Simulation summary

1. Pb4GdSb3O13 (R3m, rhombohedral): r²SCAN gadolinium electric field gradient (Vzz) 12.1 ×10²¹ V/m², ηQ(Gd) 0.00, absolute value of eQV_zz/h at the gadolinium nucleus 371 MHz, highest ν_NQR(Gd) 185 MHz, antimony electric field gradient (Vzz) -12.4 ×10²¹ V/m², ηQ(Sb) 0.04